Calculated properties

crystal  space group  system  theory  remark  substitution energy [eV]
Zr2MnIr2NiAl2  P-4m2  Ta_Zr defect, 1 in 8  PBEsol  -  0.16
wurtzite-derived Mg2PN3  -  Fe_P defect, 1 in 6  r²SCAN+rVV10  -  4.69
In6Ga2As5Sb3  Pm  Te_Sb defect (next to 1 Ga and 3 In), 1 in 6  PBEsol  doubtful  -0.16
Ca2Ga2O5  Ima2  Cd substituting for Ca, 1 in 8  PBEsol  -  4.36